Calculated properties

HSE gives tetragonal Ca1 Co7 F16 (space group I422) a cell volume per atom of 11.0 Å^3/atom.

r²SCAN+D4 predicts that Li5BiTe (space group P63/mmc) has a cell volume per atom of 21.9 Å^3/atom.

HSE06+D3 gives BiCuF8 (space group P-1) a cell volume per atom of 14.8 Å^3/atom.

HSE06+D3 predicts that triclinic Ag1 Hg1 I2 (space group P-1) has a cell volume per atom of 32.3 Å^3/atom.

r²SCAN predicts that rhombohedral Mg3 N7 Zr4 (space group R3m) has a cell volume per atom of 12.6 Å^3/atom.

r²SCAN+rVV10 gives cubic Ba1 Pd1 (space group Fm-3m) a cell volume per atom of 32.4 Å^3/atom.

r²SCAN gives rhombohedral Al5 Ga3 O12 (space group R3c) a cell volume per atom of 8.9 Å^3/atom.

HSE06+D3 predicts that orthorhombic Au1 Bi1 O3 (space group Pnma) has a cell volume per atom of 14.2 Å^3/atom.